Calculated properties

At the r²SCAN level, LiAl5O8 in P4332 shows a net magnetic moment of 0.00 μB/atom. According to r2SCAN+U, monoclinic V4CaO8 in Cm, #8 has a net magnetic moment of 0.00 μB/atom. At the r2SCAN+rVV10 level, orthorhombic CdErCsTe3 in Cmcm, #63 (remark: 4f moments left out) shows a net magnetic moment of 0.00 μB/atom. According to r²SCAN, orthorhombic PuMgO4 in Cmmm, #65 has a net magnetic moment of 0.00 μB/atom.